First-principles data

DFT (LDA) predicts that AuPbSb in F-43m has a near-Fermi-level density of states (DOS, window half-width ≈ 0.2 eV) of 0.307 states/eV per atom and a mean carrier speed at the Fermi energy of 7.429 10⁵ m/s.
rev-vdW-DF2 predicts that Al2GaPAs2 in Imm2 has an average volume per atom of 22.6 Å³ per atom.